DFT results

SevenNet-0 (machine-learned potential) predicts that the (110) surface of VMnAl2 [F-43m] (8.3 Å film) has a surface energy of 1.62 J/m2.
PET-OMat-S (machine-learned potential) gives the (110) surface of LuFeNO [P4/mmm] (9.2 Å film) a surface energy of 0.81 J/m2.
rMS-RPBEl predicts that the cubic ordered Ta₀.₅Nb₀.₅W₀.₅Mo₀.₅(110) surface [#216] (6.8 Å film) (remark: doubtful: it includes the strain energy of another functional's geometry) has a surface energy of 2.96 J/m2.
MACE-MPA-0 (machine-learned potential) predicts that the tetragonal LaCoBN(100) surface [#129] (9.2 Å film) has a surface energy of 1.73 J/m2.
HSE06 hybrid DFT gives the rhombohedral Ca₄Mg₃(112̄0) surface [#148] (14.9 Å film) (remark: doubtful: it includes the strain energy of another functional's geometry) a surface energy of 0.60 J/m2.
rev-vdW-DF2 predicts that the (112̄0) surface plane of rhombohedral AgCl (silver monochloride) [#160] (8.4 Å film) (remark: doubtful: it includes the strain energy of another functional's geometry) has a surface energy of 0.18 J/m2.
r2SCAN+SOC predicts that the monoclinic Y₂Pt₆Al(001) surface [#12] (18.0 Å film) (remark: doubtful: it includes the strain energy of another functional's geometry) has a surface energy of 0.97 J/m2.
HSE06 hybrid DFT gives the (10-11) surface of Pt3Ag2 [R-3m] (4.8 Å film) (remark: doubtful: it includes the strain energy of another functional's geometry) a surface energy of 1.59 J/m2.
r2SCAN+SOC predicts that the trigonal W₂RuIr₄Cu(112̄0) surface [#156] (5.5 Å film) (remark: doubtful: it includes the strain energy of another functional's geometry) has a surface energy of 3.12 J/m2.
HSE06 hybrid DFT predicts that the monoclinic LaPdCuSn₂(010) surface [#11] (8.9 Å film) (remark: doubtful: it includes the strain energy of another functional's geometry) has a surface energy of 1.07 J/m2.
HSE06 hybrid DFT predicts that the cubic BaIrGe(001) surface [#198] (10.1 Å film) (remark: doubtful: it includes the strain energy of another functional's geometry) has a surface energy of 0.75 J/m2.
r2SCAN meta-GGA gives the (10-10) surface of BaCrS3 [P63/mmc] (17.1 Å film) (remark: doubtful: it includes the strain energy of another functional's geometry) a surface energy of 0.29 J/m2.
SevenNet-l3i5 (machine-learned potential) predicts that the (100) surface plane of orthorhombic Ti₂C (dititanium carbide) [#62] (5.0 Å film) has a surface energy of 1.94 J/m2.
HSE06 hybrid DFT gives the (010) surface of KSr2RuO5 [Immm] (9.1 Å film) (remark: not the ground state; doubtful: it includes the strain energy of another functional's geometry) a surface energy of 1.04 J/m2.
r2SCAN meta-GGA gives the (100) surface of AgCd2GaSe4 [I-42m] (12.0 Å film) a surface energy of 0.57 J/m2.
DFT (PBEsol) predicts that the monoclinic MgAg₅Ga₆(010) surface [#12] (8.8 Å film) has a surface energy of 0.85 J/m2.